{"compound": "yttrium gallium indium arsenide (Y₂GaIn₂As)", "space_group": "Amm2, orthorhombic", "system": "at 0.5 gigapascals", "method": "DFT-PBE", "mean atomic volume [Å^3/atom]": 23.3}
{"compound": "ordered CdS₀.₆Se₀.₄", "space_group": "Cm, monoclinic", "system": "(001)-plane biaxial strain: -1.5%", "method": "Stillinger-Weber (force field)", "strain energy Es [meV atom⁻¹]": 4.506, "average in-plane stress (tensile positive) [GPa]": -1.857}